Calculations on Pt6NiCo5 (Immm) with DFT-r2SCAN yield a plasma frequency ω_p of 6.00 eV, an rms band velocity at the Fermi level of 5.01 ×10⁵ m/s, a ρλ of 9.40 ×10⁻¹⁶ Ω m², a smallest intraband plasma frequency of 5.34 eV, a highest plasma frequency ω_p in any direction of 6.33 eV and a ρλ product along the best axis of 8.27 ×10⁻¹⁶ Ω m².
Calculations on La5Te5S (C2/m) with r2SCAN+rVV10 yield a plasma frequency ω_p of 3.03 eV, an rms band velocity at the Fermi level of 5.11 ×10⁵ m/s, a ρλ of 28.7 ×10⁻¹⁶ Ω m², a smallest intraband plasma frequency of 2.55 eV, a highest plasma frequency ω_p in any direction of 3.59 eV and a ρλ product along the best axis of 22.5 ×10⁻¹⁶ Ω m².
Calculations on InZn2Ca6 (Immm) with DFT-r2SCAN yield a plasma frequency ω_p of 2.39 eV, an rms band velocity at the Fermi level of 3.36 ×10⁵ m/s, a ρλ of 31.4 ×10⁻¹⁶ Ω m², a smallest intraband plasma frequency of 1.87 eV, a highest plasma frequency ω_p in any direction of 2.78 eV and a ρλ product along the best axis of 24.6 ×10⁻¹⁶ Ω m².
With DFT-r2SCAN, we obtain for RhSbTe (P21/c) a plasma frequency ω_p of 1.31 eV, an rms band velocity at the Fermi level of 3.79 ×10⁵ m/s, a ρλ of 113 ×10⁻¹⁶ Ω m², a smallest intraband plasma frequency of 1.24 eV, a highest plasma frequency ω_p in any direction of 1.42 eV and a ρλ product along the best axis of 100 ×10⁻¹⁶ Ω m².
With DFT-r2SCAN, we obtain for NiHf3 (Cmcm) a plasma frequency ω_p of 2.57 eV, an rms band velocity at the Fermi level of 2.09 ×10⁵ m/s, a ρλ of 16.7 ×10⁻¹⁶ Ω m², a smallest intraband plasma frequency of 2.19 eV, a highest plasma frequency ω_p in any direction of 3.18 eV and a ρλ product along the best axis of 11.6 ×10⁻¹⁶ Ω m².
With DFT-r2SCAN, we obtain for WNb5Ta6 (Immm) a plasma frequency ω_p of 7.30 eV, an rms band velocity at the Fermi level of 5.51 ×10⁵ m/s, a ρλ of 5.41 ×10⁻¹⁶ Ω m², a smallest intraband plasma frequency of 6.53 eV, a highest plasma frequency ω_p in any direction of 8.05 eV and a ρλ product along the best axis of 4.43 ×10⁻¹⁶ Ω m².
With DFT-r2SCAN, we obtain for AuCuLa2 (Pmn21) a plasma frequency ω_p of 2.41 eV, an rms band velocity at the Fermi level of 3.38 ×10⁵ m/s, a ρλ of 31.8 ×10⁻¹⁶ Ω m², a smallest intraband plasma frequency of 2.10 eV, a highest plasma frequency ω_p in any direction of 2.56 eV and a ρλ product along the best axis of 29.5 ×10⁻¹⁶ Ω m².
With DFT-r2SCAN, we obtain for Mo5Ge3C (P63/mcm) a plasma frequency ω_p of 3.13 eV, an rms band velocity at the Fermi level of 2.90 ×10⁵ m/s, a ρλ of 15.7 ×10⁻¹⁶ Ω m², a smallest intraband plasma frequency of 2.44 eV, a highest plasma frequency ω_p in any direction of 4.19 eV and a ρλ product along the best axis of 9.45 ×10⁻¹⁶ Ω m².
Calculations on Ruddlesden-Popper Ru3Sr4O10 (I4/mmm) with DFT-r2SCAN yield a plasma frequency ω_p of 2.92 eV, an rms band velocity at the Fermi level of 4.91 ×10⁵ m/s, a ρλ of 29.0 ×10⁻¹⁶ Ω m², a smallest intraband plasma frequency of 0.43 eV, a highest plasma frequency ω_p in any direction of 3.56 eV and a ρλ product along the best axis of 19.5 ×10⁻¹⁶ Ω m².
With DFT-r2SCAN, we obtain for Cu2MgCaGe2 (P-3m1) a plasma frequency ω_p of 4.78 eV, an rms band velocity at the Fermi level of 6.88 ×10⁵ m/s, a ρλ of 15.4 ×10⁻¹⁶ Ω m², a smallest intraband plasma frequency of 4.40 eV, a highest plasma frequency ω_p in any direction of 4.96 eV and a ρλ product along the best axis of 14.7 ×10⁻¹⁶ Ω m².
Calculations on GaAgBa3 (C2/m) with DFT-r2SCAN yield a plasma frequency ω_p of 1.23 eV, an rms band velocity at the Fermi level of 1.73 ×10⁵ m/s, a ρλ of 61.4 ×10⁻¹⁶ Ω m², a smallest intraband plasma frequency of 1.01 eV, a highest plasma frequency ω_p in any direction of 1.49 eV and a ρλ product along the best axis of 43.9 ×10⁻¹⁶ Ω m².
With DFT-r2SCAN, we obtain for Mg2Zn2In3 (Cmmm) a plasma frequency ω_p of 7.53 eV, an rms band velocity at the Fermi level of 11.5 ×10⁵ m/s, a ρλ of 10.5 ×10⁻¹⁶ Ω m², a smallest intraband plasma frequency of 6.76 eV, a highest plasma frequency ω_p in any direction of 8.22 eV and a ρλ product along the best axis of 9.37 ×10⁻¹⁶ Ω m².